(001)-oriented monoclinic HfO2 between (001)-oriented Ti3AlC electrodes, Al atom (bonded to 1 O at 1.90 Å and 5 Ti at 2.76 to 3.14 Å; 2.7 Å from the defect's centre; in the electrode's outer plane) at a Ti vacancy (in the electrode's outer plane) in a stack
functional: LAK ΔSCF on r²SCAN geometries
remark: atoms' shifts narrowly missed their lab check; one small model of the interface; atoms move off their sites; the stack's own moments are left out
Al 2p core-electron binding energy (CEBE) from the Fermi level, with one-line calibration to experiment: 72.94 eV

amorphous Al2O3 between TaN(001) electrodes with 4.8 more O per nm², Al atom (bonded to 5 O at 1.93 to 2.13 Å and 1 C at 1.94 Å; bonded to the added C; 4.0 Å into the amorphous Al2O3 from the electrode's outer plane) at C on O's site (2.1 Å into the amorphous Al2O3 from the electrode's outer plane) in a stack
functional: r²SCAN ΔSCF
remark: atoms' shifts narrowly missed their lab check; one small model of the interface; the stack has a lower, rebuilt form; the oxide's binding energies are probably too high
Al 2p core-electron binding energy (CEBE) from the Fermi level, with one-line calibration to experiment: 74.53 eV

Ru(0001)/a-SiO2/Ru(0001) (+1.1 O/nm²), added Al atom (bonded to 1 O at 1.88 Å and 8 Ru at 2.68 to 2.86 Å; in the electrode's outer plane) at Al on Ru's site (in the electrode's outer plane) in a stack
functional: PBEsol ΔSCF on r²SCAN geometries
remark: atoms' shifts narrowly missed their lab check; one small model of the interface; the oxide's binding energies are probably too high
Al 2p core-electron binding energy (CEBE) from the Fermi level, with one-line calibration to experiment: 73.29 eV